Calculated properties

At the r2SCAN ΔSCF on r2SCAN+rVV10 geometries level, a surface Zn atom (bonded to 3 O, and to F of the adsorbate; 1.2 Å below the adsorbate-free surface's top heavy atom) beside reacted HF (split into F (on Zn) and H (on O)) on hydroxylated w-ZnO(0001) with a bridging OH coverage of 5.6 nm⁻² (surface coverage 0.92 nm⁻²) (remark: its lab check passed, but had no case like this; the slab has an unscreened polarization field; the slab's own field lowers the top's lines by roughly 0.2 eV against the substrate's; its calibration, in a metal, may not carry over; other products may be lower) shows a core-level Zn 2p3/2 binding energy (from the vacuum level of the adsorbate-free surface, calibrated to one measured line) of 1024.27 eV.
According to HSE06 ΔSCF on r2SCAN+rVV10 geometries, a surface Zn atom (bonded to 5 O; 3.0 Å below the adsorbate-free surface's top heavy atom) beside reacted AlEt3 (split into C4H10Al (on O) and C2H5 (on Ga)) on bare amorphous InGaZnO4 substrate (surface coverage 0.86 nm⁻²) (remark: its lab check passed, but had no case like this; one small patch, and a learned potential made the glass; its calibration, in a metal, may not carry over; other products may be lower) has a core-level Zn 2p3/2 binding energy (from the vacuum level of the adsorbate-free surface, calibrated to one measured line) of 1027.46 eV.